According to harmonic transition-state theory on rev-vdW-DF2, the reaction H2O2* → 2 OH* on Mo(110) precovered with 1.7 PhEt per nm² (1.75 nm² cell, PhEt: ethylbenzene) (remark: this method missed its lab check on clean surfaces' barriers; the search may have missed a lower arrangement of the layer; no saddle, as the path falls straight to the products; may be too fast, as any rise to the separated fragments isn't counted; a reactant or product has no intact minimum) has a log10 of the backward rate constant in s⁻¹ (300 °C, per site at unit coverages) of -31.3.
At the harmonic transition-state theory on rev-vdW-DF2 level, the reaction of adsorbed Mo(NH)I₂ to form adsorbed Mo(HI)NI at the molybdenum/nitrogen-terminated (001) face of beta-phase Mo₂N (remark: this method missed its lab check on barriers; the path's real top is probably higher; only an estimate, as no saddle converged) shows a log10 of the backward rate constant in s⁻¹ (300 °C) of 12.5.
According to harmonic transition-state theory on RPBE//rev-vdW-DF2, the decomposition HCOOH* → HCO* + OH* at 1.9 (Cp) nm⁻² precoverage on Rh(111) (simulation cell of 1.57 nm² in the surface plane) has a log10 of the backward rate constant in s⁻¹ (300 °C, per site at unit coverages) of 8.2.
At the harmonic transition-state theory on r2SCAN+rVV10//rev-vdW-DF2 level, the reaction SiH2I2* → SiH2I* + I* on Ni-terminated δ-Ni2Si(100) (axes b < a < c) precovered with 5.7 CO per nm² (1.05 nm² cell) (remark: the same calculation in rev-vdW-DF2 missed its lab check on clean surfaces' barriers; the layer rearranges into a higher form than its reference, and a lower one may exist) shows a log10 of the backward rate constant in s⁻¹ (300 °C, per site at unit coverages) of 2.3 and a log10 of the reaction probability per collision from the gas (300 °C, if the layer doesn't block it) of 0.0.